Calculated properties

According to PW91, monoclinic Pd4GeSi3 (Pm) has a calculated band-gap energy of 0.00 eV.